Computed values

According to HSE06 on r2SCAN+rVV10 geometries, a Pbcn ZrO<sub>2</sub> (010) slab in vacuum (6 cation layers) (hkl in the 5.0 × 5.6 × 5.2 Å cell setting, 1 H<sub>2</sub>O/26 Å² adsorbed on each face) (remark: the same calculation in r2SCAN+rVV10 missed its lab check; the Pbcn crystal isn't quite a minimum; the bare film is only metastable; it may have no barrier to the lower form; only metastable) has an integral adsorption energy per H<sub>2</sub>O, starting from the uncovered film (negative for exothermic uptake) of -3.126 eV.
According to one-shot HSE06 on r2SCAN+rVV10 orbitals and geometries, a Pca2_1 HfO<sub>2</sub> (101) slab in vacuum (8 cation layers) (polar c axis, 1×2 supercell, 1 OH⁻ adsorbed on the positive surface and as many H⁺ on the negative surface per 73 Å² cell) (remark: not checked against measurements; includes the effect of the field from its faces' net charge; the bare film is only metastable) has a ΔE per surface charge pair added by H<sub>2</sub>O uptake, vs. the bare slab (negative if favorable) of -3.574 eV.
According to HSE06 on r2SCAN+rVV10 geometries, a Pca2_1 Hf<sub>0.5</sub>Zr<sub>0.5</sub>O<sub>2</sub> (001) slab in vacuum (6 cation layers) (polar axis c, Hf and Zr in alternate planes, with 1 × (O replaced by N on the positive face and O replaced by F on the negative face) per 26 Å² cell) (remark: not checked against measurements; rough, as the bare film leaves this phase) has an energy change from the bare film (per pair of charges put on the faces, taking up HF and NH3 and giving off H2O, negative if favorable) of 2.677 eV.